{"compound": "monoclinic LiMgFeCr2NbO8", "space_group": "C2/m", "method": "r²SCAN", "remark": "the magnetic order is undecided", "net magnetic moment μ [μ_B/atom]": 0.00}
{"compound": "rhombohedral Mg15Ti16OsO48", "space_group": "R3", "method": "r²SCAN", "net magnetic moment μ [μ_B/atom]": 0.00}
{"compound": "Zn4Mo4O15(O2)", "space_group": "Cm", "method": "r²SCAN", "net magnetic moment μ [μ_B/atom]": 0.00}
{"compound": "FeAl3Si2", "space_group": "Pbcn", "method": "r²SCAN", "net magnetic moment μ [μ_B/atom]": 0.00}